Boltzmann equation in PET-MAD, on a structure that the potential relaxed and DFT didn't gives FSY in Pnma (temperature: 300) an off-diagonal fraction κ_OD/κ_L at 300 K (phonon Boltzmann transport, MLFF) of 7.62 %, a four-phonon scattering fraction for heat-carrying phonons at 300 K (BTE, MLIP) of 4.1 %, a phonon mean-free-path at a normalised accumulated thermal conductivity of 0.5 at 300 K (Peierls–Boltzmann equation, ML interatomic potential) of 17.7 nm, a lattice thermal conductivity κ_a at 300 K (Boltzmann transport, ML potential) of 3.63 W/(m·K), a BTE-calculated LTC along the b axis at 300 K using a machine-learning force field (MLFF) of 4.96 W/(m·K) and a c-axis lattice thermal conductivity at 300 K from the Boltzmann transport equation with a machine-learned potential of 2.34 W/(m·K).